DFT results

Formula & Space group & Case & Method & Remark & Maximum zone-center phonon frequency (no LO-TO splitting) [cm⁻¹] \\
\hline
Fe7Pd & Im-3m & - & PET-OMat-S (machine-learned potential) & without LO-TO splitting & 306 \\
Ra$_2$ZnF$_6$ & P$\bar{3}$m1, no. 164 & - & r2SCAN & without LO-TO splitting & 433 \\
BaRh$_2$GeAs & I4mm, no. 107 & (001)-plane biaxial strain: -1.5% & MACE-MPA-0 (machine-learned potential) & without LO-TO splitting & 247 \\
NiCu$_2$In & P4/mmm, no. 123 & - & LDA & without LO-TO splitting & 241 \\